Calculated properties

Calculations on rhenium substituting for gallium in ordered Ga$_{0.75}$Al$_{0.25}$P [P$\bar{4}$3m] (an ordered alloy) with hybrid DFT (HSE06) yield a d$_{NN}$(Re–P) at q = +2 of 2.30 angstrom, an off-center displacement of Re (charge state +2) of 0.01 angstrom, a d$_{NN}$(Re–P) at q = +1 of 2.30 angstrom, an off-center displacement of Re (charge state +1) of 0.01 angstrom, a d$_{NN}$(Re–P) at q = 0 of 2.30 angstrom and an off-center displacement of Re (charge state 0) of 0.01 angstrom.